Calculations on CrRh4 (I4/m) (+1% uniaxial strain along [100], other dimensions held) with SevenNet-0 (machine-learned potential) yield a lowest zone-center optical phonon frequency (negative if imaginary) of 103.1 cm^-1.
With GGA-PBEsol, we obtain for TlRbI$_2$ (R3m) (remark: without LO-TO splitting) a highest Γ-point phonon frequency of 80 cm^-1.
With GGA-PBEsol, we obtain for ordered Rb$_{0.5}$K$_{0.5}$O (C2/c) a G$_H$ of 13.69 GPa, a Young's modulus (Voigt–Reuss–Hill average) of 36.07 GPa, a highest phonon frequency at q = 0 for the cell used in the calculation of 843.5 cm^-1, a Poisson's ratio from the Hill-averaged bulk and shear moduli of 0.317, a polycrystalline P-wave velocity of 3.972 km s⁻¹ and a v$_t$ (polycrystal) of 2.057 km s⁻¹.
With GGA-PBEsol, we obtain for AgLaBaS$_3$ (Cmcm) (uniaxially strained by +3% along [001], zero transverse strain) an energy relative to the unstrained structure of 5.862 meV atom⁻¹ and a uniaxial normal stress (compression negative) of 2.384 GPa.